DFT results

| formula | symmetry | case | method | result |
|---|---|---|---|---|
| TiNbMo4 | P2/m | at 3 GPa | r2SCAN meta-GGA | a-axis length 2.788 Å; lattice constant b 4.435 Å; cell parameter along the c axis 7.675 Å; density ρ 9.178 g cm⁻³; mean nearest-neighbour distance 2.696 Å; smallest first-neighbour distance of titanium 2.711 Å |
| ordered Ga₀.₅Al₀.₅N | Pm | (010) biaxial strain, ε = +1.2% | PET-MAD-S 1.6 (machine-learned potential) | E_strained − E_unstrained 3.945 meV/atom; mean in-plane stress σ∥ (positive = tensile) 4.782 GPa |
| Ba₂NbO₆Sb | Amm2 | under an applied pressure of 7.5 GPa | r2SCAN meta-GGA | average volume per atom 14.2 Å3/atom |
| Cd₄O₈SiSn | F-43m | - | SevenNet-0+D3(BJ) (machine-learned potential) | average volume per atom 13.1 Å3/atom |